compound  symmetry  method  remark  result
CeFr₂Cl₆  P3̄m1  r2SCAN+U  -  nearest neighbours (Ce–Cl) 2.63 Å; nearest neighbours (Fr–Cl) 3.77 Å
C₇H₆CuIN₄  P1̄  r2SCAN+rVV10  -  formation energy 0.02 eV/atom
In₃Hg₂NiY₃  P6̄2m  r2SCAN meta-GGA  -  resistivity times mean free path along worst axis 60.9 ×10⁻¹⁶ Ω m²
Cr₂ScGeS₆  R3  r2SCAN meta-GGA  -  quadrupole coupling size (Ge) 4.18 MHz; highest NQR line (Ge) 0.696 MHz
C₂₆H₃₀O₁₉  C2  r2SCAN+rVV10 shifted to the HSE06 gap  -  refractive index at 589 nm (at 25° from a) 1.55; refractive index at 589 nm (along b) 1.88; refractive index at 589 nm (at 32° from c) 1.91
Cr₃PdS₆  R3̄  r2SCAN meta-GGA  -  nearest neighbours (Cr–S) 2.36 Å; nearest neighbours (Pd–S) 2.46 Å
GaNi₄Sc₅  P4/mmm  r2SCAN meta-GGA  -  permittivity at 633 nm (ε1) 1.8; permittivity at 633 nm (ε2) 10
NbInSeS  P3m1  r2SCAN meta-GGA  -  resistivity times mean free path along worst axis 36.7 ×10⁻¹⁶ Ω m²
Y2Ru2Zn3  C2/m  r2SCAN meta-GGA  -  resistivity times mean free path along worst axis 21.7 ×10⁻¹⁶ Ω m²
CrSbBr₆  C2  r2SCAN+U+rVV10  -  sizes of spin moments (with spin-orbit coupling, Cr) 2.89 μB
GaLa  Pm3̄m  r2SCAN meta-GGA  -  formation energy -0.62 eV/atom
Ni₂SrGe  R3̄m  r2SCAN meta-GGA  metallic, and in good metals electrons carry most of the heat  bulk over shear modulus 2.24; longitudinal sound speed 4.61 km/s; transverse sound speed 2.44 km/s; mean sound speed 2.73 km/s; Debye temperature 304 K; minimum lattice thermal conductivity 0.74 W/(m K)